CH$_{3}$CCCCH* + O* -> CH$_{2}$CCCCH* + OH* on Mo (110) | r2SCAN+rVV10//rev-vdW-DF2 (remark: not checked against measurements) | reaction energy with each species adsorbed separately: 1.19 eV
reaction Ru(Me-amd)2(CO)2* + O* → Ru(Me-amd)2(CO)* + CO2* on Ru(0001), Me-amd: N,N'-dimethylacetamidinate | optB88-vdW//rev-vdW-DF2 (remark: this method puts whole depositions too far uphill) | reaction energy with each species adsorbed separately: 0.07 eV